First-principles data

According to B2GP-PLYP-D3(BJ)//ωB97X-D3(BJ), the gas-phase dissociative ionization e⁻ + SiHMeCl → SiHCl + CH3⁺ + 2 e⁻ (remark: not checked against measurements) has an E_th (thermochemical, 0 K) of 12.24 eV.

According to r²SCAN-D4//ωB97X-D3(BJ), the gas-phase dissociative ionization e⁻ + TiCl3(O2CH) → TiCl3 + O2CH⁺ (rearranged) + 2 e⁻ (remark: not checked against measurements) has an E_th (thermochemical, 0 K) of 11.83 eV.

According to ωB97M-V//ωB97X-D3(BJ), the gas-phase ion-pair formation e⁻ + Co(acac)3 → Co(acac)2⁺ + acac⁻ + e⁻ (acac: acetylacetonato) (remark: not checked against measurements) has an E_th (thermochemical, 0 K) of 6.85 eV.

At the B2GP-PLYP-D3(BJ)//ωB97X-D3(BJ) level, the TaH2Cl2 + Cl⁻ channel of DEA to gaseous TaH2Cl3 (remark: not checked against measurements) shows an E_th (thermochemical, 0 K) of 0.72 eV.

At the r²SCAN-D4//ωB97X-D3(BJ) level, the gas-phase reaction e + SF3Cl → SF3 + Cl⁺ + 2e (remark: not checked against measurements) shows an E_th (thermochemical, 0 K) of 15.40 eV.

At the ωB97M-V//ωB97X-D3(BJ) level, the electron-induced dipolar dissociation of gaseous MoFCl into F⁻ and MoCl⁺ (remark: not checked against measurements) shows an E_th (thermochemical, 0 K) of 9.76 eV.

At the ωB97M-V//ωB97X-D3(BJ) level, the gas-phase dissociative electron attachment e⁻ + GeCl2(PMe3) → GeCl(PMe3)⁻ + Cl (remark: not checked against measurements) shows an E_th (thermochemical, 0 K) of 3.51 eV.

According to CCSD(T)//ωB97X-D3(BJ), the gas-phase dissociative ionization e⁻ + CaO → Ca⁺ + O + 2 e⁻ (remark: not checked against measurements) has an E_th (thermochemical, 0 K) of 10.05 eV.

According to PBE0-D3(BJ)//ωB97X-D3(BJ), the gas-phase dissociative ionization e⁻ + MoBr2(CO) → MoBr(CO) + Br⁺ + 2 e⁻ (remark: not checked against measurements) has an E_th (thermochemical, 0 K) of 14.74 eV.

At the B2GP-PLYP-D3(BJ)//ωB97X-D3(BJ) level, dissociative ionization of gaseous ZrCl(OH)3 to ZrCl(OH)2⁺ + OH + 2e⁻ by electron impact (remark: not checked against measurements) shows an E_th (thermochemical, 0 K) of 12.29 eV.

According to PBE0-D3(BJ)//ωB97X-D3(BJ), the gas-phase dissociative electron attachment e⁻ + GaMe3(OH2) → GaMe2(OH2)⁻ (as loosely held pieces) + CH3 (remark: not checked against measurements) has an E_th (thermochemical, 0 K) of 2.09 eV.

At the PBE0-D3(BJ)//ωB97X-D3(BJ) level, electron attachment to an isolated As(CF3)3 molecule with dissociation into neutral As(CF3)2 and the CF3⁻ anion (remark: not checked against measurements) shows an E_th (thermochemical, 0 K) of 0.97 eV.

According to ωB97M-V//ωB97X-D3(BJ), the gas-phase dissociative electron attachment e⁻ + ZrF4(NMe3) → ZrF3(NMe3)⁻ + F (remark: not checked against measurements) has an E_th (thermochemical, 0 K) of 6.49 eV.

At the r²SCAN-D4//ωB97X-D3(BJ) level, the gas-phase dissociative ionization e⁻ + ZnH(OiPr) → Zn(OiPr) + H⁺ + 2 e⁻ (remark: not checked against measurements) shows an E_th (thermochemical, 0 K) of 16.96 eV.

At the PBE0-D3(BJ)//ωB97X-D3(BJ) level, the electron-induced heterolysis LaBr2(NH2) → LaBr2⁺ + NH2⁻ in the gas phase (remark: not checked against measurements) shows an E_th (thermochemical, 0 K) of 9.53 eV.

At the PBE0-D3(BJ)//ωB97X-D3(BJ) level, the gas-phase dissociative ionization e⁻ + SiMe2(NMe2) → SiMe2⁺ + NMe2 + 2 e⁻ (remark: not checked against measurements) shows an E_th (thermochemical, 0 K) of 10.53 eV.

At the B2GP-PLYP-D3(BJ)//ωB97X-D3(BJ) level, the gas-phase dissociative ionization e⁻ + AsFCl → AsF⁺ + Cl + 2 e⁻ (remark: not checked against measurements) shows an E_th (thermochemical, 0 K) of 12.53 eV.

According to ωB97M-V//ωB97X-D3(BJ), the electron-induced dipolar dissociation of gaseous RuO2F into F⁻ and RuO2⁺ (remark: not checked against measurements) has an E_th (thermochemical, 0 K) of 10.60 eV.

According to PBE0-D3(BJ)//ωB97X-D3(BJ), the gas-phase dissociative electron attachment e⁻ + GaEt3 → GaEt2⁻ + C2H5 (remark: not checked against measurements) has an E_th (thermochemical, 0 K) of 1.91 eV.

According to ωB97M-V//ωB97X-D3(BJ), the gas-phase dissociative electron attachment e⁻ + InMe2(iPr) → InMe(iPr)⁻ + CH3 (remark: not checked against measurements) has an E_th (thermochemical, 0 K) of 1.42 eV.

According to B2GP-PLYP-D3(BJ)//ωB97X-D3(BJ), the gas-phase ion-pair formation e⁻ + GaH3(thf) → GaH2(thf)⁺ + H⁻ + e⁻ (thf: tetrahydrofuran) (remark: not checked against measurements) has an E_th (thermochemical, 0 K) of 8.09 eV.

At the r²SCAN-D4//ωB97X-D3(BJ) level, the gas-phase ion-pair formation e⁻ + InEt(hmds) → In(hmds)⁻ + C2H5⁺ + e⁻ (hmds: bis(trimethylsilyl)amido) (remark: not checked against measurements) shows an E_th (thermochemical, 0 K) of 8.31 eV.

At the ωB97M-V//ωB97X-D3(BJ) level, the electron-induced heterolysis HfCl3(NCO) → HfCl3⁺ + NCO⁻ in the gas phase (remark: not checked against measurements) shows an E_th (thermochemical, 0 K) of 9.72 eV.

According to B2GP-PLYP-D3(BJ)//ωB97X-D3(BJ), the gas-phase dissociative electron attachment e⁻ + B(OEt) → B⁻ + OEt (remark: not checked against measurements; a structure keeps a stray imaginary mode) has an E_th (thermochemical, 0 K) of 5.99 eV.

At the r²SCAN-D4//ωB97X-D3(BJ) level, the gas-phase dissociative ionization e⁻ + LuF → Lu + F⁺ + 2 e⁻ (remark: not checked against measurements; includes a large, rough spin-orbit shift; an atom's spin-orbit lowering may be too small) shows an E_th (thermochemical, 0 K) of 24.74 eV.

According to ωB97M-V//ωB97X-D3(BJ), the gas-phase ion-pair formation e⁻ + Rh(iPr-amd)(CO) → Rh(CO)⁻ + iPr-amd⁺ (rearranged) + e⁻ (iPr-amd: N,N'-diisopropylacetamidinato) (remark: not checked against measurements) has an E_th (thermochemical, 0 K) of 7.80 eV.

According to B2GP-PLYP-D3(BJ)//ωB97X-D3(BJ), the gas-phase dissociative ionization e⁻ + SiHMe → SiMe⁺ + H + 2 e⁻ (remark: not checked against measurements) has an E_th (thermochemical, 0 K) of 10.08 eV.

At the ωB97M-V//ωB97X-D3(BJ) level, the gas-phase dissociative ionization e⁻ + AuI → Au⁺ + I + 2 e⁻ (remark: not checked against measurements; includes a large, rough spin-orbit shift) shows an E_th (thermochemical, 0 K) of 11.15 eV.

At the ωB97M-V//ωB97X-D3(BJ) level, the gas-phase dissociative ionization e⁻ + GaCl(NH2)2 → Ga(NH2)2 + Cl⁺ + 2 e⁻ (remark: not checked against measurements) shows an E_th (thermochemical, 0 K) of 17.57 eV.

According to B2GP-PLYP-D3(BJ)//ωB97X-D3(BJ), the gas-phase dissociative ionization e⁻ + Ir(CO)2 → Ir(CO)⁺ + CO + 2 e⁻ (remark: not checked against measurements) has an E_th (thermochemical, 0 K) of 10.85 eV.

At the CCSD(T)//ωB97X-D3(BJ) level, the gas-phase ion-pair formation e⁻ + Mg(NMe2) → Mg⁺ + NMe2⁻ + e⁻ (remark: not checked against measurements) shows an E_th (thermochemical, 0 K) of 8.42 eV.

According to B2GP-PLYP-D3(BJ)//ωB97X-D3(BJ), the gas-phase dissociative ionization e⁻ + PbF3 → PbF2⁺ + F + 2 e⁻ (remark: not checked against measurements) has an E_th (thermochemical, 0 K) of 12.83 eV.